{"compound": "GaAu2Mg", "space_group": "Fm-3m, No. 225", "system": "+2.4% isotropic strain within the (001) plane", "method": "DFT (r2SCAN)", "electronic DOS in a window of about ±0.2 eV centered on the Fermi energy [states/eV per atom]": 0.270}
{"compound": "Cu3Pd5", "space_group": "P4/mmm, No. 123", "method": "DFT (PBEsol)", "electronic DOS in a window of about ±0.2 eV centered on the Fermi energy [states/eV per atom]": 1.107}
{"compound": "Zr2PdAu3", "space_group": "P4mm", "method": "DFT (LDA)", "electronic DOS in a window of about ±0.2 eV centered on the Fermi energy [states/eV per atom]": 0.446}
{"compound": "Ta2Se3", "space_group": "P21/m", "system": "+1.5% biaxial strain in the (100) plane, other dimensions held", "method": "DFT (r2SCAN)", "electronic DOS in a window of about ±0.2 eV centered on the Fermi energy [states/eV per atom]": 0.416, "ΔE vs. the undeformed cell [meV/atom]": 5.092, "direction-averaged in-plane stress σip (positive for tension) [GPa]": 2.566}
{"compound": "Hf4CO", "space_group": "Cmmm, No. 65", "method": "DFT (LDA)", "electronic DOS in a window of about ±0.2 eV centered on the Fermi energy [states/eV per atom]": 0.463}
{"compound": "Ni2WSi3", "space_group": "R3m, No. 160", "method": "DFT (PBEsol)", "electronic DOS in a window of about ±0.2 eV centered on the Fermi energy [states/eV per atom]": 0.429}
{"compound": "h-Al2Ti", "system": "+2.25% (100) biaxial strain, out-of-plane dimension fixed", "method": "DFT (r2SCAN)", "electronic DOS in a window of about ±0.2 eV centered on the Fermi energy [states/eV per atom]": 0.409, "ΔE vs. the undeformed cell [meV/atom]": 13.32, "direction-averaged in-plane stress σip (positive for tension) [GPa]": 5.726}
{"compound": "In4Se3S2", "space_group": "C2/m, No. 12", "method": "DFT (LDA)", "electronic DOS in a window of about ±0.2 eV centered on the Fermi energy [states/eV per atom]": 0.256}
{"compound": "SnIn7Ba2", "space_group": "P-4m2, No. 115", "system": "under 2 GPa pressure", "method": "OFR2", "remark": "doubtful", "electronic DOS in a window of about ±0.2 eV centered on the Fermi energy [states/eV per atom]": 0.271}
{"compound": "Pd4CoNi4", "space_group": "I4/mmm", "method": "DFT (r2SCAN)", "electronic DOS in a window of about ±0.2 eV centered on the Fermi energy [states/eV per atom]": 0.882, "spin polarisation in the vicinity of the Fermi level [%]": -71.63, "maximum atom-resolved spin moment [Bohr magnetons]": 2.167}
{"compound": "Al2Ir2FeMnNb2", "space_group": "P-4m2, No. 115", "system": "+1.5% isotropic strain within the (001) plane", "method": "HISS", "remark": "doubtful: the cells may be in different spin or electronic states, so their differences needn't come from the stated change", "electronic DOS in a window of about ±0.2 eV centered on the Fermi energy [states/eV per atom]": 0.123, "spin polarisation in the vicinity of the Fermi level [%]": 97.80, "maximum atom-resolved spin moment [Bohr magnetons]": 1.874}
{"compound": "CmO2", "space_group": "Fm-3m", "method": "EV93", "remark": "doubtful", "electronic DOS in a window of about ±0.2 eV centered on the Fermi energy [states/eV per atom]": 0.674, "average Fermi velocity [10⁵ m/s]": 1.954, "spin polarisation in the vicinity of the Fermi level [%]": 100}
{"compound": "RuHf2", "space_group": "I4/mmm, No. 139", "system": "constrained to the Nb2Ru lattice", "method": "AM05", "electronic DOS in a window of about ±0.2 eV centered on the Fermi energy [states/eV per atom]": 0.846, "average Fermi velocity [10⁵ m/s]": 3.908}
{"compound": "HfSnZnN", "space_group": "Cmcm", "method": "DFT (LDA)", "electronic DOS in a window of about ±0.2 eV centered on the Fermi energy [states/eV per atom]": 0.294}
{"compound": "WHf2Si2Ge", "space_group": "Cmmm, No. 65", "method": "optB88-vdW", "electronic DOS in a window of about ±0.2 eV centered on the Fermi energy [states/eV per atom]": 0.555}
{"compound": "VMo2Si2", "space_group": "P4/mbm, No. 127", "system": "+2.4% isotropic strain within the (001) plane", "method": "TM", "electronic DOS in a window of about ±0.2 eV centered on the Fermi energy [states/eV per atom]": 0.844}